Calculated properties

According to r2SCAN+SOC, PtRb2As2S6 [P-3] has a valence spin splitting of 0.00 meV, a valence spin splitting coefficient α of 0.00 eV Å, a conduction spin splitting of 0.00 meV and a conduction spin splitting coefficient α of 0.00 eV Å. At the r2SCAN+SOC level, Ca3As4 [Fdd2] shows a valence spin splitting of 0.00 meV, a conduction spin splitting of 0.00 meV and a conduction spin splitting coefficient α of 0.14 eV Å. According to r2SCAN+SOC, Sn(SO4)2·2H2O [P21/c] has a valence spin splitting of 0.00 meV, a valence spin splitting coefficient α of 0.00 eV Å, a conduction spin splitting of 0.00 meV and a conduction spin splitting coefficient α of 0.00 eV Å. At the r2SCAN+SOC level, C8H7KS2 [P21/c] shows a valence spin splitting of 0.00 meV, a valence spin splitting coefficient α of 0.00 eV Å, a conduction spin splitting of 0.00 meV and a conduction spin splitting coefficient α of 0.00 eV Å. At the r2SCAN+SOC level, In3Na4AsS8 [R-3m] shows a valence spin splitting of 0.00 meV, a valence spin splitting coefficient α of 0.00 eV Å, a conduction spin splitting of 0.00 meV and a conduction spin splitting coefficient α of 0.00 eV Å. According to r2SCAN+SOC, C8H12Cl4N4S2Zn [P-1] has a valence spin splitting of 0.00 meV, a valence spin splitting coefficient α of 0.00 eV Å, a conduction spin splitting of 0.00 meV and a conduction spin splitting coefficient α of 0.00 eV Å. At the r2SCAN+SOC level, CaAg2GeSe4 [I222] shows a valence spin splitting of 0.00 meV, a valence spin splitting coefficient α of 0.11 eV Å, a conduction spin splitting of 0.00 meV and a conduction spin splitting coefficient α of 0.05 eV Å. At the r2SCAN+SOC level, MgLi2Si [P-43m] shows a valence spin splitting of 0.00 meV, a conduction split off energy of 0.007 eV and a conduction spin splitting of 0.00 meV. According to r2SCAN+SOC, CaGeSe2 [P21/m] has a valence spin splitting of 0.00 meV, a valence spin splitting coefficient α of 0.00 eV Å, a conduction spin splitting of 0.00 meV and a conduction spin splitting coefficient α of 0.00 eV Å. At the r2SCAN+SOC level, CuLa2CsTeS3 [Cmcm] shows a valence spin splitting of 0.00 meV, a valence spin splitting coefficient α of 0.00 eV Å, a conduction spin splitting of 0.00 meV and a conduction spin splitting coefficient α of 0.00 eV Å. At the r2SCAN+SOC level, Pb2BaGeCl8 [P2/m] shows a valence spin splitting of 0.00 meV, a valence spin splitting coefficient α of 0.00 eV Å, a conduction spin splitting of 0.00 meV and a conduction spin splitting coefficient α of 0.00 eV Å. According to r2SCAN+SOC, AuCsF3 [C2/m] has a valence spin splitting of 0.00 meV, a valence spin splitting coefficient α of 0.00 eV Å, a conduction spin splitting of 0.00 meV and a conduction spin splitting coefficient α of 0.00 eV Å. At the r2SCAN+SOC level, ordered ZnSe0.25S0.75 [R3m] shows a valence spin splitting of 0.00 meV and a conduction spin splitting of 0.00 meV. At the r2SCAN+SOC level, SnZrSe2S2 [Pmn21] shows a valence spin splitting of 7 meV, a valence spin splitting coefficient α of 0.10 eV Å and a conduction spin splitting of 20 meV. According to r2SCAN+SOC, AgRaBr3 [C2/m] has a valence spin splitting of 0.00 meV, a valence spin splitting coefficient α of 0.00 eV Å, a conduction spin splitting of 0.00 meV and a conduction spin splitting coefficient α of 0.00 eV Å. At the r2SCAN+SOC level, Na2Pb2USe6 [C2/m] shows a valence spin splitting of 0.00 meV, a valence spin splitting coefficient α of 0.00 eV Å, a conduction spin splitting of 0.00 meV and a conduction spin splitting coefficient α of 0.00 eV Å. According to r2SCAN+SOC, C16H13N3O5S [P-1] has a valence spin splitting of 0.00 meV, a valence spin splitting coefficient α of 0.00 eV Å, a conduction spin splitting of 0.00 meV and a conduction spin splitting coefficient α of 0.00 eV Å. According to r2SCAN+SOC, AgCuIn2S4 [I-4] has a valence spin splitting of 1 meV, a valence spin splitting coefficient α of 0.07 eV Å, a conduction spin splitting of 0.00 meV and a conduction spin splitting coefficient α of 0.08 eV Å. According to r2SCAN+SOC, Rb2Zn2OS2 [C2/m] has a valence spin splitting of 0.00 meV, a valence spin splitting coefficient α of 0.00 eV Å, a conduction spin splitting of 0.00 meV and a conduction spin splitting coefficient α of 0.00 eV Å. According to r2SCAN+SOC, ordered In1.5Al0.5F3 [Fm-3m] has a valence spin splitting of 0.00 meV, a valence spin splitting coefficient α of 0.00 eV Å, a conduction spin splitting of 0.00 meV and a conduction spin splitting coefficient α of 0.00 eV Å. According to r2SCAN+SOC, Rb4AsCl [I41/amd] has a valence spin splitting of 0.00 meV, a valence spin splitting coefficient α of 0.00 eV Å, a conduction spin splitting of 0.00 meV and a conduction spin splitting coefficient α of 0.00 eV Å. At the r2SCAN+SOC level, BaKHI2 [P4/nmm] shows a valence spin splitting of 0.00 meV, a valence spin splitting coefficient α of 0.00 eV Å, a conduction spin splitting of 0.00 meV and a conduction spin splitting coefficient α of 0.00 eV Å. According to r2SCAN+SOC, C4H4Ag2O4S [P21/c] has a valence spin splitting of 0.00 meV, a valence spin splitting coefficient α of 0.00 eV Å, a conduction spin splitting of 0.00 meV and a conduction spin splitting coefficient α of 0.00 eV Å. At the r2SCAN+SOC level, Li3HF2 [P3m1] shows a valence spin splitting of 1 meV and a conduction spin splitting of 0.00 meV. At the r2SCAN+SOC level, KNaS [Pnma] shows a valence spin splitting of 0.00 meV, a valence spin splitting coefficient α of 0.00 eV Å, a conduction spin splitting of 0.00 meV and a conduction spin splitting coefficient α of 0.00 eV Å. According to r2SCAN+SOC, K2SCl6 [Fm-3m] has a valence spin splitting of 0.00 meV, a valence spin splitting coefficient α of 0.00 eV Å, a conduction spin splitting of 0.00 meV and a conduction spin splitting coefficient α of 0.00 eV Å. According to r2SCAN+SOC, PdC10N2H8Cl4 [P-1] has a valence spin splitting of 0.00 meV, a valence spin splitting coefficient α of 0.00 eV Å, a conduction spin splitting of 0.00 meV and a conduction spin splitting coefficient α of 0.00 eV Å. According to r2SCAN+SOC, mullite-type Ga4Bi2O9 has a valence spin splitting of 0.00 meV, a valence spin splitting coefficient α of 0.00 eV Å, a conduction spin splitting of 0.00 meV and a conduction spin splitting coefficient α of 0.00 eV Å. According to r2SCAN+SOC, RhLiNa2H6 [P-3m1] has a valence spin splitting of 0.00 meV, a valence spin splitting coefficient α of 0.00 eV Å, a conduction spin splitting of 0.00 meV and a conduction spin splitting coefficient α of 0.00 eV Å. According to r2SCAN+SOC, BiMgSr2Sb [Cmc21] has a valence spin splitting of 20 meV, a valence spin splitting coefficient α of 0.58 eV Å, a conduction spin splitting of 0.00 meV and a conduction spin splitting coefficient α of 0.25 eV Å. At the r2SCAN+SOC level, CuYPbTe3 [Cmcm] shows a valence spin splitting of 0.00 meV, a valence spin splitting coefficient α of 0.00 eV Å, a conduction spin splitting of 0.00 meV and a conduction spin splitting coefficient α of 0.00 eV Å. According to r2SCAN+SOC, C8H18N8O4S2 [P21/c] has a valence spin splitting of 0.00 meV, a valence spin splitting coefficient α of 0.00 eV Å, a conduction spin splitting of 0.00 meV and a conduction spin splitting coefficient α of 0.00 eV Å.